| Formula | Symmetry | Functional | Result |
|---|---|---|---|
| monoclinic Ac5O4(TeO3)2I3 | C2/m | r²SCAN | field gradient Vzz (Te) -46.4 ×10²¹ V/m²; field gradient's asymmetry (Te) 0.15 |
| monoclinic Zr2CrSi2 | C2/m | r²SCAN | mean Bader charge (Zr) 1.38 e; mean Bader charge (Cr) 0.20 e; mean Bader charge (Si) -1.48 e |
| CoIr2 | P-3m1 | r²SCAN | permittivity at 633 nm (ε1) -27; permittivity at 633 nm (ε2) 28 |
| orthorhombic Cd(NO3)(OH)·H2O | Pbca | r2SCAN+rVV10 | hole density of states mass 8.7 m_e; effective density of valence states at 300 K 6.5e+20 per cm³; distance to the next valence band 0.00 eV |
| SrCu2Ga | Pmmn | r²SCAN | mean Bader charge (Sr) 1.35 e; mean Bader charge (Cu) -0.47 e; mean Bader charge (Ga) -0.41 e |
| monoclinic Zr2PdZn2 | C2/m | r²SCAN | states at the Fermi level 0.76 per eV per atom |
| triclinic C24H16Cd2N18 | P-1 | r2SCAN+rVV10 shifted to the HSE06 gap | refractive index at 589 nm (at 45° from b) 1.68; refractive index at 589 nm (at 33° from a) 2.19; refractive index at 589 nm (at 32° from c) 2.24 |
| orthorhombic BaLaPd10 | Pmmm | r²SCAN | interband ε2 (3 eV) 12; interband ε2 (5 eV) 6.3 |
| orthorhombic La3Hf2O4N3 | Imm2 | r²SCAN | mean Bader charge (La) 2.00 e; mean Bader charge (Hf) 2.50 e; mean Bader charge (O) -1.41 e; mean Bader charge (N) -1.80 e |
| monoclinic Mo8P5 | Pm | r²SCAN | electrons per atom (filled shells, Mo 4d) 5.4; band centre from the Fermi level (filled shells, Mo 4d) -3.03 eV; electrons per atom (filled shells, P 3p) 3.3; band centre from the Fermi level (filled shells, P 3p) -5.27 eV |
| Hf2Ni9Al | P4/mmm | r²SCAN | states at the Fermi level 0.38 per eV per atom |
| hexagonal LiYbPb | P-6m2 | r²SCAN | resistivity times mean free path along worst axis 91.8 ×10⁻¹⁶ Ω m² |